crystal; space group; theory; remark; formation enthalpy [eV/atom]
In2IBr; C2/m; DFT (LDA); doubtful: it includes the strain energy of another functional's geometry; -0.65
HfTiSe2Te2; P-3m1; BEEF-vdW; -; -0.90
Sn5Ag; Cmmm; BEEF-vdW; doubtful: it relaxed to a cell whose proportions differ from the given one's by over 8%; 0.09
TlSbTe2; R3m; PET-OMat-S (machine-learned potential); -; -0.23